First-principles data

Within r²SCAN+D3(BJ), CsFI(101) surface (space group I4/mmm, no. 139) (film 8.5 angstroms in thickness) is found to have an IP of 4.64 eV.